{"compound": "the reaction SiC* → C* + Si* on Si-terminated Mo3Si(110)", "method": "harmonic transition-state theory on optB88-vdW//rev-vdW-DF2", "remark": "the same calculation in rev-vdW-DF2 missed its lab check on barriers", "log10(kf/s⁻¹) at 200 °C": 3.4, "log10(kf/s⁻¹) at 300 °C": 5.1, "log10(kf/s⁻¹) at 400 °C": 6.2, "log10 kb (s⁻¹ per site, unit coverages) at 300 °C": 9.1}